DFT results

Si(111) surface with each topmost Si atom capped by one OH, Br atom (no bond to the surface; accepting 3 H bonds from O) of reacted HBr (split into Br (with no bond to the surface) and H (on O)), adsorbed at a surface density of 0.87 × 10¹⁴ per cm² by r²SCAN+rVV10 (remark: an idealized termination; other products may be lower) → min. accepted H-bond length (H···A, donor O) 1.86 Å, height above the topmost non-hydrogen atom of the adsorbate-free surface 1.7 Å
α-cristobalite SiO2(101) with 4.9 NH2 per nm², Cl atom (no bond to the surface; accepting 3 H bonds from N) of reacted HCl (split into Cl (with no bond to the surface) and H (on N)), coverage 0.61 per nm² by r²SCAN+rVV10 (remark: one of several forms of this termination; the surface is metastable, as it has a lower form; other products may be lower) → min. accepted H-bond length (H···A, donor N) 1.83 Å, height above the topmost non-hydrogen atom of the adsorbate-free surface 1.7 Å